{"compound": "orthorhombic scandium(III) selenide", "space_group": "Fddd", "method": "HSE06", "computed band-gap energy [eV]": 1.46, "measured": "band gap 2.13 eV"}
{"compound": "orthorhombic CsCeAgS3", "space_group": "Cmcm", "method": "HSE06", "computed band-gap energy [eV]": 1.83}
{"compound": "SnSbS2Cl", "space_group": "P21/m", "method": "r2SCAN+rVV10", "computed band-gap energy [eV]": 1.24}
{"compound": "monoclinic HfZr2Pd4As4", "space_group": "Pm", "method": "HSE06", "computed band-gap energy [eV]": 0.00}
{"compound": "monoclinic NaCe2TaO6", "space_group": "P21/c", "method": "HSE06", "computed band-gap energy [eV]": 3.53}
{"compound": "rhombohedral Tl2CdSnCl6", "space_group": "R-3", "method": "HSE06", "computed band-gap energy [eV]": 3.11}
{"compound": "monoclinic C4H6Cl2CuN2O2", "space_group": "Pc", "method": "HSE06", "computed band-gap energy [eV]": 3.38}
{"compound": "orthorhombic Y4SnGeN", "space_group": "Cmcm", "method": "r2SCAN", "computed band-gap energy [eV]": 0.00}
{"compound": "orthorhombic RaPb4S5", "space_group": "Immm", "method": "HSE06", "computed band-gap energy [eV]": 1.58}
{"compound": "orthorhombic Ag3Te2", "space_group": "Ibam", "method": "r2SCAN", "computed band-gap energy [eV]": 0.00}
{"compound": "tetragonal Tl2ZrCl5F", "space_group": "I4mm", "method": "HSE06", "computed band-gap energy [eV]": 4.32}
{"compound": "trigonal TiNi3Zn2", "space_group": "P-3m1", "method": "r2SCAN", "computed band-gap energy [eV]": 0.00}
{"compound": "triclinic TlGeClF6", "space_group": "P1", "method": "HSE06", "computed band-gap energy [eV]": 2.75}
{"compound": "GdAl3C3", "space_group": "P63/mmc", "method": "HSE06", "computed band-gap energy [eV]": 0.00}
{"compound": "monoclinic La3Pd2Cu4", "space_group": "C2/m", "method": "r2SCAN", "computed band-gap energy [eV]": 0.00}
{"compound": "triclinic CdZn2(BO3)2", "space_group": "P1", "method": "HSE06", "computed band-gap energy [eV]": 4.08}
{"compound": "triclinic CuC6O6S2F4·6H2O", "space_group": "P-1", "method": "HSE06", "computed band-gap energy [eV]": 4.16}
{"compound": "tetragonal Ba2PdPt4Sn3", "space_group": "P-4m2", "method": "HSE06", "computed band-gap energy [eV]": 0.00}
{"compound": "monoclinic Ag3MnF6", "space_group": "P21/c", "method": "HSE06", "computed band-gap energy [eV]": 2.77}
{"compound": "trigonal K3NaCr2Br9", "space_group": "P-3m1", "method": "HSE06", "computed band-gap energy [eV]": 0.43}
{"compound": "La2PtCu3Al4", "space_group": "P-4m2", "method": "r2SCAN", "computed band-gap energy [eV]": 0.00}
{"compound": "C17H18N2O3", "space_group": "P-1", "method": "HSE06", "computed band-gap energy [eV]": 3.23}
{"compound": "orthorhombic scandium oxybromide", "space_group": "Pmmn", "method": "HSE06", "computed band-gap energy [eV]": 4.81}
{"compound": "tetragonal SrCaSn", "space_group": "P4/nmm", "method": "HSE06", "computed band-gap energy [eV]": 0.61}
{"compound": "monoclinic ScMg2Ag8", "space_group": "C2/m", "method": "r2SCAN", "computed band-gap energy [eV]": 0.00}
{"compound": "monoclinic SrCaLa2Te4", "space_group": "P2/m", "method": "HSE06", "computed band-gap energy [eV]": 0.00}
{"compound": "LaYSc3", "space_group": "C2/m", "method": "r2SCAN", "computed band-gap energy [eV]": 0.00}
{"compound": "tetragonal arsenic pentoxide", "space_group": "P41212", "method": "HSE06", "computed band-gap energy [eV]": 3.69}
{"compound": "rhombohedral ZnTiSn(PO4)3", "space_group": "R3c", "method": "HSE06", "computed band-gap energy [eV]": 2.20}
{"compound": "monoclinic Y3Re2O10", "space_group": "C2/m", "method": "HSE06", "computed band-gap energy [eV]": 1.27}
{"compound": "Na2CdSnCl6", "space_group": "R3", "method": "HSE06", "computed band-gap energy [eV]": 3.77}
{"compound": "monoclinic tantalum pentoxide", "space_group": "C2/m", "method": "HSE06", "computed band-gap energy [eV]": 3.83, "measured": "Ta2O5 (phase not stated): band gap 4.0 eV (approximate)"}